## In4Ga3As7 [P1], neutral In-on-Ga antisite (site 2 of 2), 28-atom cell, from the pure elements
PBE results
remark: doubtful: it includes the strain energy of another functional's geometry
energy of formation: 0.5 eV

## LaNi2Ge2 [I4/mmm], (100) surface, 4.2 Å film
PBEsol results
γ_surf: 1.4 J m⁻²

## monoclinic Cd3SSe2 [Cm], substitutional arsenic on the sulfur site (As_S) (site 1 of 2), sublattice concentration 1/6
r2SCAN results
substitution energy: 2.4 eV

## (110) tetragonal TiNbCu2 surface [P4mm], 8.8-Å-thick slab
r2SCAN results
average nearest-neighbor distance ⟨dNN⟩: 2.562 Å
film thickness measured between the outermost atomic centers: 6.725 Å
minimum interatomic distance: 2.495 Å